Calculated properties

tetragonal platinum monosulfide; r²SCAN (remark: without LO-TO splitting); highest phonon wavenumber at q = 0 (without LO–TO splitting) 474 cm^-1